Calculated properties

Q: What does DFT-r2SCAN give for Hf2AuC (R-3m)?
A: The unsigned quadrupole coupling constant (QCC) of Au is 606 MHz, the Au NQR frequency ν_NQR (highest line) is 303 MHz and the electric field gradient V_zz at C is 0.09 ×10²¹ V/m².

Q: What does DFT-r2SCAN give for Na6AuF12 (P-1)?
A: The electric field gradient V_zz at Au is -1.01 ×10²¹ V/m², the EFG asymmetry (Au) is 0.57, the unsigned quadrupole coupling constant (QCC) of Au is 13.4 MHz and the Au NQR frequency ν_NQR (highest line) is 7.07 MHz.